Calculations on gaseous GaH2(hmds) (hmds: bis(trimethylsilyl)amido) with PBE0-D3(BJ) yield a Ga-H bond length (central atom to ligand) of 1.546 Å, a Ga-N bond length (central atom to ligand) of 1.839 Å, an intrinsic atomic orbital charge on the central Ga of 0.60 e and a Bader charge of the central Ga atom of 1.32 e.
With ωB97X-D3(BJ), we obtain for gaseous GaH2(SMe) (name: dihydrido(methanethiolato)gallium) a Ga–H distance (center to ligand) of 1.557 Å, a Ga–S separation of 2.176 Å, a H–Ga–H interatomic angle of 126 ° and an angle between the Ga–H and Ga–S bonds of 117 °.
Calculations on gaseous GaH2Br⁻ (doublet, anion of: bromodihydridogallium) with ωB97X-D3(BJ) yield a Ga–H distance (center to ligand) of 1.611 Å, a Ga–Br separation of 2.469 Å, an angle between the Ga–Br and Ga–H bonds of 105 ° and a H–Ga–H interatomic angle of 115 °.
Calculations on gaseous GaHEt (name: ethylhydridogallium) with ωB97X-D3(BJ) yield a Ga–H distance (center to ligand) of 1.600 Å, a Ga–C distance (center to ligand) of 1.994 Å and an angle between the Ga–C and Ga–H bonds of 119 °.
With ωB97X-D3(BJ), we obtain for gaseous GaH(AsH3)⁺ (doublet, cation of: (arsine)hydridogallium) a Ga–H distance (center to ligand) of 1.575 Å, a Ga–As separation of 2.572 Å and an angle between the Ga–As and Ga–H bonds of 112 °.
With ωB97X-D3(BJ), we obtain for gaseous GaHMeCl⁻ (doublet, anion of: chlorohydrido(methyl)gallium) a Ga–H distance (center to ligand) of 1.620 Å, a Ga–C separation of 2.023 Å, a Ga–Cl separation of 2.321 Å, an angle between the Ga–C and Ga–Cl bonds of 104 °, an angle between the Ga–C and Ga–H bonds of 114 ° and an angle between the Ga–Cl and Ga–H bonds of 105 °.
Calculations on gaseous GaH2(OSiMe3) with PBE0-D3(BJ) yield a Ga-H bond length (central atom to ligand) of 1.549 Å, a Ga-O bond length (central atom to ligand) of 1.771 Å, an intrinsic atomic orbital charge on the central Ga of 0.76 e and a Bader charge of the central Ga atom of 1.41 e.
Calculations on gaseous GaH(NH2) (name: amidohydridogallium) with ωB97X-D3(BJ) yield a Ga–H distance (center to ligand) of 1.590 Å, a Ga–N separation of 1.826 Å and an angle between the Ga–H and Ga–N bonds of 117 °.
With ωB97X-D3(BJ), we obtain for gaseous GaH2(OH)⁺ (doublet, cation of: dihydrido(hydroxo)gallium) a Ga–H distance (center to ligand) of 1.529 Å, a Ga–O separation of 2.031 Å, a H–Ga–H interatomic angle of 158 ° and an angle between the Ga–H and Ga–O bonds of 101 °.